{"formula": "α-cristobalite SiO2(101) with 4.9 single silanols per nm²", "case": "band of the O-H stretch of hydrogen-bonded OH bonded to Si (the 2nd highest in wavenumber of 3 such; one mode per cell) at the reacting site after the step O-H* + Si(nPr)(OMe)3 → O-Si(OMe)3* + C3H8, 1.6 nm² cell", "xc": "DFT-PBEsol", "remark": "such values missed their lab check in r2SCAN+rVV10; the product may have lower forms", "vibrational frequency in the harmonic approximation [1/cm]": 3340}